Simulation summary

zircon-type HfO4Si, defect pair of lanthanum substituting for hafnium and yttrium substituting for hafnium, charge 0, spin 1, about C1 symmetry, nucleus: La with 8 O at 2.29 to 2.48 Å, part of the defect, 4.84 Å from the atom with the most spin
functional: PBEsol on HSE06 geometries
remark: the defect's images may have set the spin's place
spin density integrated over the atom's Voronoi cell: 0.025 electrons

wurtzite AlN (P63mc, hexagonal), platinum substituting for aluminum, charge -2, spin 1/2, about C1 symmetry, nucleus: Pt with 3 N at 2.06 to 2.18 Å, part of the defect and with the most spin
functional: HSE06
spin density integrated over the atom's Voronoi cell: 0.627 electrons
integrated s spin density inside the atomic PAW sphere: 0.002 electrons
p-projected spin magnetization within the atom's PAW sphere: 0.013 electrons
d contribution to the site's PAW-sphere spin magnetisation: 0.543 electrons

3C-SiC (F-43m), Au on Si's site, 3C polytype, charge 0, spin 3/2, about Td symmetry, nucleus: Si with 4 C at 1.89 Å, 4.36 Å from the atom with the most spin, mean of 6 alike
functional: DD-PBE0 on HSE06 geometries
spin density integrated over the atom's Voronoi cell: 0.001 electrons

ordered Hf0.5Zr0.5O2 (Pc, monoclinic), defect pair of aluminum substituting for hafnium and scandium substituting for hafnium, polar orthorhombic phase, Hf and Zr in alternate (001) planes, charge -1, spin 1/2, about C1 symmetry, nucleus: Sc with 7 O at 2.04 to 2.58 Å, part of the defect, 2.58 Å from the atom with the most spin
functional: HSE06
remark: this charge is never the stable one
spin density integrated over the atom's Voronoi cell: -0.002 electrons
integrated s spin density inside the atomic PAW sphere: -0.001 electrons
d contribution to the site's PAW-sphere spin magnetisation: -0.003 electrons

c-Si, defect pair of boron at a substitutional site and a nickel interstitial, charge 0, spin 1/2, about Cs symmetry, nucleus: Si with 4 Si at 2.35 to 2.37 Å, 4.68 Å from the atom with the most spin
functional: DD-PBE0 on HSE06 geometries
remark: another electronic state than HSE06's
spin density integrated over the atom's Voronoi cell: 0.013 electrons

monoclinic HfO2 (P21/c, monoclinic), defect pair of carbon substituting for oxygen and magnesium substituting for hafnium, charge 0, spin 1, on the O site with 3 Hf at a mean 2.08 Å, about C1 symmetry, nucleus: O with 3 Hf at 2.02 to 2.11 Å, 2.73 Å from the atom with the most spin
functional: r²SCAN on HSE06 geometries
remark: the ground state is unsure
spin density integrated over the atom's Voronoi cell: 0.044 electrons

monoclinic O2Zr, defect pair of silicon substituting for zirconium and an oxygen monovacancy, charge +1, spin 1/2, on the O site with 3 Zr at a mean 2.09 Å, about C1 symmetry, nucleus: Zr with 6 O at 2.04 to 2.35 Å, 3.82 Å from the atom with the most spin
functional: PBEsol on HSE06 geometries
remark: this charge is never the stable one
spin density integrated over the atom's Voronoi cell: 0.307 electrons

A-type La2O3, defect pair of hafnium substituting for lanthanum and yttrium substituting for lanthanum, charge 0, spin 1/2, about C1 symmetry, nucleus: Y with 5 O at 2.22 to 2.43 Å, part of the defect, 3.58 Å from the atom with the most spin
functional: DD-PBE0 on HSE06 geometries
spin density integrated over the atom's Voronoi cell: 0.066 electrons

wurtzite GaN, defect pair of boron substituting for gallium and fluorine substituting for nitrogen, charge +1, spin 1/2, about C1 symmetry, nucleus: F with 2 Ga at 1.95 to 1.97 Å, part of the defect, 2.59 Å from the atom with the most spin
functional: PBEsol on HSE06 geometries
remark: this charge is never the stable one
spin density integrated over the atom's Voronoi cell: 0.112 electrons

α-Ge, cobalt at a substitutional site, at the measured lattice, charge -1, spin 1, about C3v symmetry, nucleus: Ge with 4 Ge at 2.45 to 2.47 Å, 3.97 Å from the atom with the most spin, mean of 3 alike
functional: HSE06
remark: sensitive to the k-mesh
spin density integrated over the atom's Voronoi cell: -0.006 electrons
integrated s spin density inside the atomic PAW sphere: 0.003 electrons
p-projected spin magnetization within the atom's PAW sphere: -0.005 electrons
d contribution to the site's PAW-sphere spin magnetisation: -0.001 electrons

alpha-Al2O3, defect pair of lanthanum substituting for aluminum and yttrium substituting for aluminum, charge -1, spin 1/2, about C1 symmetry, nucleus: Y with 7 O at 2.08 to 3.04 Å, part of the defect and with the most spin
functional: DD-PBE0 on HSE06 geometries
spin density integrated over the atom's Voronoi cell: 0.305 electrons

beta-N4Si3 (P63/m, hexagonal), defect pair of carbon substituting for silicon and hafnium substituting for silicon, charge -3, spin 1/2, about C1 symmetry, nucleus: Si with 4 N at 1.70 to 1.74 Å, 2.6 Å from the atom with the most spin
functional: PBEsol on HSE06 geometries
spin density integrated over the atom's Voronoi cell: 0.021 electrons